First-principles data

[r²SCAN+rVV10] C6H17GeN3S3 in P-1: energy separation ΔE to the next valence band = 0.01 eV
[r²SCAN+U] Ti3O5(SO3) in P1: energy separation ΔE to the next valence band = 0.68 eV
[r²SCAN] NaHg2O2I in P6222: energy separation ΔE to the next valence band = 0.05 eV
[r²SCAN] NaGaOSe in Pmc21: energy separation ΔE to the next valence band = 0.00 eV
[r²SCAN] Cs2H2As2O7 in C2/c: energy separation ΔE to the next valence band = 0.00 eV
[r²SCAN+rVV10] Cu2Ga2Te3Se in C2: energy separation ΔE to the next valence band = 0.01 eV
[r²SCAN] Li4AsF in Cmc21: energy separation ΔE to the next valence band = 0.51 eV
[r²SCAN] PtRhSbO6 in P-31c: energy separation ΔE to the next valence band = 0.07 eV
[r²SCAN+rVV10] NaTlMgCl6 in P-31c: energy separation ΔE to the next valence band = 0.00 eV
[r²SCAN+rVV10] C6H2O2Br4 in P21/c: energy separation ΔE to the next valence band = 0.00 eV
[r²SCAN] Y2PoO2 in I4/mmm: energy separation ΔE to the next valence band = 1.75 eV
[r²SCAN+rVV10] Na2ZnSiTe4 in I-42m: energy separation ΔE to the next valence band = 0.20 eV
[r²SCAN] Sr2SeO5 in I4mm: energy separation ΔE to the next valence band = 0.56 eV
[r²SCAN] filled skutterudite CeFe4P12 in Im-3: energy separation ΔE to the next valence band = 0.04 eV
[r²SCAN+rVV10] ClF3 in Pnma: energy separation ΔE to the next valence band = 0.00 eV
[r²SCAN] Li3NdHo2Se6 in C2/m: energy separation ΔE to the next valence band = 0.07 eV